Calculated properties

orthorhombic InAl2B2N5 [Imm2], under uniaxial strain of -1.5% in the [001] direction
functional: LDA
computed band gap: 2.3 eV